First-principles data

Formula; Space group; Case; Theory; Result; measured
V7Ga intermetallic; Im-3m; -; DFT-r2SCAN; average volume per atom 13.7 Å³/atom; -
4H-BaO3Rh; -; neutral O vacancy defect (VO), O-rich regime; DFT-r2SCAN; ΔE_f 2.26 eV; -
zinc nickel oxide ZnNi2O4; I4_1/a; -; DFT-r2SCAN; theoretical E_gap 0.07 eV; -
gallium aluminum nitride GaAlN2; P3m1; -; r2SCANh; "theoretical E_g^dir 4.19 eV; crystallographic density D_x 4.78 g/cc; energy relative to the most stable decomposition products 8 meV/atom"; -
FeCo4Ga3 intermetallic; P4/mmm; (001) face; RPBE; N adsorption energy (RPBE) 0.75 eV; -
Ti4MoCo; Cmmm; -; DFT-r2SCAN; E_f -0.12 eV per atom; -
praseodymium bismuth zirconium oxide PrBi7Zr6O24; P1; (114) face; DFT-r2SCAN; surface energy γ 1.03 J m⁻²; -
scheelite-type MoO4Pb; -; -; DD-RSH-CAM with spin-orbit coupling; theoretical E_gap 4.38 eV; -
mercury cadmium oxide HgCd5O6; C2/m; interstitial Si atom (Si_i); DFT-r2SCAN; "binding energy for single-Si insertion 2.01 eV; ΔV_rel(Si_i) 55.6 Å3; M_tot(host cell + one Si atom) − M_tot(host cell) 0.00 μ_B"; -
As2O9Zn4; P2_1/c; -; DFT-r2SCAN; magnetic moment 0.00 Bohr magnetons per atom; -
spinel In2MgS4; -; -; r2SCAN+rVV10; "crystallographic density D_x 4.08 g/cc; energy relative to the most stable decomposition products -10 meV/atom; E_coh per atom 3.82 eV per atom"; density 4.132 g/cm³ (spinel, X-ray density)
titanium aluminum carbide Ti3AlC2; P6_3/mmc; -; DFT-r2SCAN; average volume per atom 12.7 Å³/atom; -
AlCu2GaS2Se2; C2; neutral Ga vacancy defect (VGa); r2SCAN+rVV10; change in total supercell magnetisation on introducing a vacancy 1.84 μ_B; -
monoclinic Ca2Nb2O7; -; substitutional vanadium on the Nb site; the study of a defect (r2SCAN, along one configuration coordinate); "FWHM of the defect emission band at 300 K 0.88 eV; Huang-Rhys factor of the defect 23.7"; -
yttrium nickel germanide Y3Ni4Ge4; Immm; -; DFT-r2SCAN; average volume per atom 17.4 Å³/atom; -
LaGaTeO6; P-31c; -; evGW0; theoretical E_gap 6.33 eV; -